## Mg2Hg3Zn3S8 [P3m1]
PET-OMAD-S (machine-learned potential) results
elastic constant C<sub>44</sub>: 16.65 GPa
polycrystalline Poisson's ratio ν (Hill average): 0.360
polycrystalline P-wave velocity: 4.123 km s⁻¹
shear sound speed (polycrystalline): 1.928 km s⁻¹
θ<sub>D</sub> from elastic constants: 229.7 K